| formula | system | functional | remark | transition-state energy relative to the separated reactants [eV] | reaction barrier from the adsorbed state [eV] | change in transition-state energy due to the inhibitor (inhibited − uninhibited, most favorable site on each) [eV] | final-state energy with products adsorbed, relative to reactants at infinite separation [eV] | reaction energy from the separated reactants to the separated products [eV] |
|---|---|---|---|---|---|---|---|---|
| amorphous SiO2 with 4.1×10¹⁴ OH/cm² | reaction O-H* + Hf(MeCp)2Me(OMe) → O-Hf(MeCp)2Me* + MeOH (Hf(MeCp)2Me(OMe) = methoxo(methyl)bis(methylcyclopentadienyl)hafnium) at a full inhibitor layer of bis(dimethylamino)dimethylsilane (bound by SiMe2(NMe2)2 + H* → SiC4H12N* + C2H7N; 2.1 per nm²), less one molecule per cell,, 1.45 nm² supercell | optB88-vdW//r2SCAN+rVV10 | not checked against measurements; one patch of a glass that a learned potential made; the reference layer relaxed to a lower form; the slab has a lower form | -0.44 | 0.81 | 0.73 | -0.68 | -0.57 |